When N4 Nb1 O4 Ta3 [P1] is calculated with r²SCAN (remark: doubtful), the mean electron mass is 1.80 m_e. When Al4 Nb1 O16 Ta3 [Immm] is calculated with GGA-PBEsol, the mean electron mass is 0.86 m_e. When a two-dimensional crystal of ordered W0.5Mo0.5O3 [Pm] (1 layer) is calculated with rVV10, the mean electron mass is 0.53 m_e. We ran PBE+D3(BJ) on Bi2 S1 Sb6 Se5 Te6 [Pm] and found that its mean electron mass is 0.12 m_e. We ran GGA-PBEsol on wurtzite aluminum nitride and found that its mean electron mass is 0.29 m_e. When a two-dimensional crystal of Bi2 S1 Te2 [R3m] (1 layer) is calculated with GGA-PBEsol, the mean electron mass is 0.10 m_e. We ran r²SCAN on Cd1 S4 Se1 Zn4 [Cm] and found that its mean electron mass is 0.17 m_e. When WTeSe [C2/m] is calculated with PBE+D3(BJ) (remark: doubtful), the mean electron mass is 0.47 m_e. When Sb4Se3Te3 [Pm] is calculated with PBE+D3(BJ), the mean electron mass is 0.26 m_e. When Bi2 Ge1 S2 Te2 [R3m] is calculated with r2SCAN+rVV10, the mean electron mass is 0.22 m_e. When As2SSeBrCl [Pm] is calculated with PBE+D3(BJ), the mean electron mass is 0.37 m_e. When HfZr2Si3O12 [P2] is calculated with r²SCAN (remark: doubtful), the mean electron mass is 0.66 m_e. When Al1 As4 Ga1 In8 P6 [P1] is calculated with GGA-PBE (remark: doubtful: the gap is so narrow that the bands may be inverted), the mean electron mass is 0.02 m_e. We ran GGA-PBEsol on YScIn2N4 [Pmm2] and found that its mean electron mass is 0.22 m_e. We ran rSCAN on Ti4PdPt3Sn2Si2 [Cmm2] and found that its mean electron mass is 1.63 m_e. We ran PBEsol+D3 on Al1 As1 Ga2 P2 [P3m1] and found that its mean electron mass is 0.10 m_e. We ran PBE+D3(BJ) on ordered In0.75Ga0.25Se [Pm] and found that its mean electron mass is 0.07 m_e. We ran LDA on a two-dimensional crystal of ordered InTe0.5Se0.5 [P63mc] (2 layers) and found that its mean electron mass is 0.14 m_e. When Cd1 Pb1 Se1 Te1 [R3m] is calculated with r²SCAN, the mean electron mass is 0.18 m_e. When Al2 In1 N4 Sc1 [Cmmm] is calculated with GGA-PBE (remark: doubtful), the mean electron mass is 0.32 m_e. We ran GGA-PBEsol on Al1 Ga1 O4 Pb1 [Cc] and found that its mean electron mass is 1.03 m_e. We ran GGA-PBEsol on Ge3 N8 Si1 Sn2 [Pm] and found that its mean electron mass is 0.23 m_e. When Ca1 Mg2 O12 S3 [P63/m] is calculated with GGA-PBE, the mean electron mass is 0.66 m_e. We ran LDA+U on Mg1 O8 Sn6 Zn1 [P1] and found that its mean electron mass is 0.45 m_e. We ran r²SCAN on Ag2 Al1 Ga1 Te4 [I-4] and found that its mean electron mass is 0.11 m_e. We ran PBE+D3(BJ) on a two-dimensional crystal of ordered Hf0.8Ti0.2S2 [C2/m] (1 layer) and found that its mean electron mass is 0.56 m_e. When BiSbSeTe2 [C2/m] is calculated with r2SCAN+D3(BJ), the mean electron mass is 0.10 m_e. When GeH (germanium monohydride) [P-3m1] is calculated with LDA, the mean electron mass is 0.05 m_e. When Al6 As2 P1 Sb3 [P31m] is calculated with GGA-PBEsol, the mean electron mass is 0.12 m_e. When Al2 Ga1 O6 Sc1 [R3] is calculated with WC, the mean electron mass is 0.43 m_e. We ran r2SCAN+D3(BJ) on a two-dimensional crystal of ordered SnS0.5Se1.5 [P21/m] (1 layer) (remark: doubtful) and found that its mean electron mass is 0.33 m_e. We ran GGA-PBE on Ge1 Hf2 N8 Si2 Sn1 [Pm] and found that its mean electron mass is 0.38 m_e.